{"compound": "ordered AuInSe1.5S0.5", "space_group": "C2", "method": "DFT-HSE06", "computed lowest direct bandgap [eV]": 2.17, "computed band gap with SOC [eV]": 1.94, "computed smallest same-k valence-to-conduction gap with SOC [eV]": 2.14}